Crystal	Symmetry	System	Method	Mean Te 3d5/2 core-electron binding energy (CEBE) neglecting final-state effects [eV]	Span of 3d5/2 core-level energies over all tellurium sites without final-state effects [eV]
Sb₆Te₁₃	R3̄m	element: Te	r²SCAN, initial state alone	572.22	1.69